First-principles data

[PET-MAD-S 1.6 (machine-learned potential)] sodium mercury fluoride Na3HgF6 (space group R3, no. 146): formation energy from the elements = -2.29 eV/atom
[rVV10] calcium lead chloride Ca2PbCl6 (space group C2/m, no. 12): formation energy from the elements = -2.20 eV/atom
[PET-MAD-S 1.6 (machine-learned potential)] FrKAg2Te2 (space group P-3m1): formation energy from the elements = -0.75 eV/atom
[r2SCAN] La2MnFeO6 (space group R-3): formation energy from the elements = -2.87 eV/atom
[r2SCAN] lead cadmium sulfide Pb4CdS5 (space group R-3m, no. 166): formation energy from the elements = -0.69 eV/atom
[r²SCAN+D3(BJ)] Sr2K2AsPO8 (space group Amm2) (remark: doubtful: it includes the strain energy of another functional's geometry): formation energy from the elements = -2.61 eV/atom
[rSCAN] lithium magnesium aluminum oxide LiMgAlO3 (space group Imm2, no. 44) (remark: doubtful: it includes the strain energy of another functional's geometry): formation energy from the elements = -3.01 eV/atom
[PBEsol] platinum nickel silicide PtNi2Si3 (space group P4/mmm, no. 123): formation energy from the elements = -0.33 eV/atom
[HSE06] Si5Ge (space group P3m1): formation energy from the elements = 0.01 eV/atom
[PBEsol] HfTaZnGa intermetallic (space group I-4m2, no. 119): formation energy from the elements = -0.22 eV/atom
[r²SCAN+SOC] Br2Cl3Cs2IS (space group Fmm2, no. 42) (remark: doubtful: it includes the strain energy of another functional's geometry): formation energy from the elements = -1.11 eV/atom
[PBEsol] calcium mercury iodide CaHgI2 (space group R-3m, no. 166): formation energy from the elements = -1.28 eV/atom
[r2SCAN] potassium gallium germanide KGaGe (space group P63/mmc, no. 194): formation energy from the elements = -0.29 eV/atom
[PET-OMat-S (machine-learned potential)] Pd3RhCo6 intermetallic (space group Amm2, no. 38): formation energy from the elements = 0.05 eV/atom
[AM05] Ta2WMoP4 (space group P-6m2) (remark: doubtful: it includes the strain energy of another functional's geometry): formation energy from the elements = -0.80 eV/atom
[PBEsol] magnesium zinc telluride Mg2Zn3Te5 (space group I-4m2, no. 119): formation energy from the elements = -0.55 eV/atom
[MACE-MPA-0 (machine-learned potential)] BaAlZn2 intermetallic (space group Fm-3m, no. 225): formation energy from the elements = -0.03 eV/atom
[r2SCAN] Pd4Ag3Au intermetallic (space group R-3m, no. 166): formation energy from the elements = -0.09 eV/atom
[SCAN] tetragonal zircon BiVO4 (space group I41/amd) (remark: doubtful: it includes the strain energy of another functional's geometry): formation energy from the elements = -2.10 eV/atom
[HSE06] LaSc2Zn intermetallic (space group P4/mmm, no. 123) (remark: doubtful: it includes the strain energy of another functional's geometry): formation energy from the elements = -0.15 eV/atom
[SCAN] BaCu2HfSe4 (space group I222) (remark: doubtful: it includes the strain energy of another functional's geometry): formation energy from the elements = -1.12 eV/atom
[PET-OMat-S (machine-learned potential)] Ge3Pb3C2 (space group Cm): formation energy from the elements = 0.69 eV/atom
[PBEsol] NbNi2 intermetallic (space group Cmcm, no. 63): formation energy from the elements = -0.27 eV/atom
[PBEsol] BiAlO2S (space group P4mm): formation energy from the elements = -1.73 eV/atom
[PBEsol] Al5As3Se3 (space group Pmm2, no. 25): formation energy from the elements = -0.60 eV/atom
[LDA] sodium thallium bromide NaTl3Br4 (space group Cmmm, no. 65): formation energy from the elements = -1.22 eV/atom
[MACE-MPA-0 (machine-learned potential)] SrCu3Ag2 intermetallic (space group Imm2, no. 44): formation energy from the elements = 0.02 eV/atom
[PBEsol] Sr2Zn2Al intermetallic (space group Immm, no. 71): formation energy from the elements = -0.22 eV/atom
[PET-OMAD-S (machine-learned potential)] half-Heusler LuPtBi (space group F-43m): formation energy from the elements = -0.96 eV/atom
[r²SCAN+D3(BJ)-ATM] corundum-type titanium(III) oxide (space group R-3c, no. 167): formation energy from the elements = -3.20 eV/atom [experiment: formation enthalpy = -1520 kJ/mol, or -3.15 eV/atom (α, 298 K)]
[PET-MAD-S 1.6 (machine-learned potential)] TlInCl2F4 (space group C2/m): formation energy from the elements = -1.94 eV/atom
[SG4] TiAuZnSi (space group Pmmm): formation energy from the elements = -0.43 eV/atom